DFT results

SrRh$_2$ in Fd$\bar{3}$m, #227 | DFT-r2SCAN | magnetization M 0.18 μB/atom
marokite (CaMn$_2$O$_4$) | r²SCAN+U | magnetization M 0.00 μB/atom
CaCu2Se2 in P-3m1 | DFT-r2SCAN | magnetization M 0.00 μB/atom
Cs$_2$Th$_2$Se$_5$ in Cmce, #64 | r²SCAN+rVV10 | magnetization M 0.00 μB/atom
KAgNi$_2$F$_6$ in P4/mmm, #123 | r²SCAN+U | magnetization M 0.00 μB/atom
Fe$_2$Co$_3$Al in P$\bar{3}$m1, #164 | DFT-PBEsol | magnetization M 1.61 μB/atom
YBiO$_3$ in R3c, #161 | r²SCAN+rVV10 | magnetization M 0.00 μB/atom
orthorhombic CsCaI3 in Pnma | DFT-r2SCAN | magnetization M 0.00 μB/atom